DFT results

- tetragonal AgZr2 (space group I4/mmm, tetragonal): LDA DOS within ~0.2 eV of E_F 0.635 states/eV per atom, average electron speed at the Fermi level 4.147 10⁵ m/s
- monoclinic Se8TaTiZr2 (space group C2/m, monoclinic): GFN1-xTB (tight binding) (remark: doubtful: it relaxed to a cell whose proportions differ from the given one's by over 8%) volume per atom 21.3 Å3/atom
- SSn, sheet: HSE06 (remark: doubtful: the k-points may have missed a band edge, or a crossing of bands) EA 2.82 eV
- orthorhombic MoPtSe4 (space group Cmmm, orthorhombic): SevenNet-l3i5 (machine-learned potential) enthalpy of formation -0.20 eV/atom
- NiSnO3 (space group R3c): GGA-PBEsol calculated band gap 0.16 eV
- trigonal Cd2SeTe (space group P3m1, trigonal): LDA (remark: doubtful: it includes the strain energy of another functional's geometry) enthalpy of formation -0.38 eV/atom
- tetragonal Fe2PdPt (space group P4/mmm, tetragonal), (100) biaxial strain, ε = -2%: GGA-PBEsol volume per atom 13.0 Å3/atom
- hexagonal Bi2Hf3S3 (space group P-62m, hexagonal): GGA-PBEsol enthalpy of formation -0.85 eV/atom
- In2Ga4AlAs7 (space group Imm2): PET-OMat-S+D3(BJ) (machine-learned potential) lowest optical phonon frequency at Γ (imaginary shown as negative) 38.25 cm-1
- rhombohedral BiSb3SeTe5 (space group R3m, rhombohedral), (0001) biaxial strain, ε = +1%: PBE+D3(BJ) a-axis lattice constant 4.301 Å, unit-cell edge length c 58.67 Å, density ρ 6.845 g/cm³, avg. NN distance r_NN 3.034 Å, shortest Te–neighbor distance in the first coordination shell 3.008 Å, maximum first-shell Te–neighbour separation r_max 3.232 Å
- PdNi7 (space group Pmmm), +1.5% biaxial strain in the (001) plane, other dimensions held: GGA-PBE net magnetization 0.60 μB/atom
- tetragonal CaO3Ru (space group I4/mcm, tetragonal): SevenNet-l3i5 (machine-learned potential) max. Γ phonon freq. (computed cell) 582.0 cm-1
- ZrPtS4, sheet, +2% uniaxial strain in its plane, at right angles to a shortest lattice vector: GGA-PBE strain-induced change in total energy 1.889 meV atom⁻¹, σ_2D (uniaxial, tensile positive) 0.914 N/m
- SnSe, sheet, +2.4% biaxial strain in its plane: LDA EA 3.87 eV
- Zr2Te3 (space group R-3): GGA-PBEsol a-axis lattice constant 6.825 Å, unit-cell edge length c 20.13 Å, density ρ 6.936 g/cm³, avg. NN distance r_NN 2.867 Å, shortest Te–neighbor distance in the first coordination shell 2.852 Å, maximum first-shell Te–neighbour separation r_max 2.921 Å
- hexagonal AlGaIn2S6 (space group P-6m2, hexagonal), external pressure of 1 GPa: HSE06@PBE calculated band gap 1.11 eV
- hexagonal MoS2Se2W (space group P-6m2, hexagonal): PBE+D3(BJ) reciprocal of the direction-averaged inverse hole effective mass 0.758 m0
- tetragonal C2Hf5N3 (space group I4/mmm, tetragonal), [001] axis strained uniaxially by +2.4%: GGA-PBEsol a-axis lattice constant 3.197 Å, unit-cell edge length c 23.27 Å, density ρ 13.39 g/cm³, avg. NN distance r_NN 2.261 Å, shortest C–neighbor distance in the first coordination shell 2.261 Å, maximum first-shell C–neighbour separation r_max 2.350 Å
- cubic GaS (space group F-43m, cubic): r2SCAN+D3(BJ)-ATM DOS within ~0.2 eV of E_F 0.786 states/eV per atom, average electron speed at the Fermi level 3.858 10⁵ m/s, ΔE (vs. R-3m phase) 587.8 meV atom⁻¹
- trigonal Ge3Sn (space group P-3m1, trigonal), (0001) biaxial strain, ε = +1.6%: GGA-PBEsol strain-induced change in total energy 5.004 meV atom⁻¹, mean in-plane stress (negative in compression) 2.011 GPa
- orthorhombic Cu2NiSn (space group Amm2, orthorhombic), (001) biaxial strain, ε = +2%: WC DOS within ~0.2 eV of E_F 0.436 states/eV per atom
- orthorhombic CCaCo2O (space group Fmmm, orthorhombic), external pressure of 4 GPa: GGA-PBE maximum first-shell Ca–neighbour separation r_max 3.002 Å, ΔV/V -6.273 %
- LaScAl2O6 (space group P4/nbm): r²SCAN m_e* 0.83 m0
- tetragonal Ag3Ga3TaY (space group P-4m2, tetragonal), (110) biaxial strain, ε = +0.5%: GGA-PBEsol (remark: doubtful) DOS within ~0.2 eV of E_F 0.529 states/eV per atom
- CaFe2ZrO6 (space group R32): rigid-ion Morse (force field) lowest optical phonon frequency at Γ (imaginary shown as negative) -242.0 cm-1
- Cr2AlB2 (space group Cmmm): WC DOS within ~0.2 eV of E_F 0.451 states/eV per atom
- monoclinic GeSiW (space group Cm, monoclinic), [001] axis strained uniaxially by +0.8%: r²SCAN DOS within ~0.4 eV of E_F 0.155 states/eV per atom
- monoclinic As2CrKO7 (space group C2, monoclinic), (001) biaxial strain, ε = -1.5%: GGA-PBEsol (remark: doubtful: the cells may differ in a second way, such as a distortion that only some of them made, so their differences needn't come from the stated change) m_e* 0.72 m0
- hexagonal AsCr2P (space group P-6m2, hexagonal), external pressure of 1.5 GPa: GGA-PBE DOS within ~0.2 eV of E_F 0.660 states/eV per atom, spin polarisation near the Fermi level 23.50 %, largest single-site spin moment (m_max) 2.189 μB
- Ir3RhAl4 (space group Im-3m): r²SCAN (remark: doubtful) DOS within ~0.2 eV of E_F 0.229 states/eV per atom
- tetragonal Co2Cu4PdPt (space group P4mm, tetragonal), external pressure of 10 GPa: LAK net magnetization 0.51 μB/atom
- orthorhombic GeMnPd3Si (space group Pnma, orthorhombic): GGA-PBE largest single-site spin moment (m_max) 3.490 μB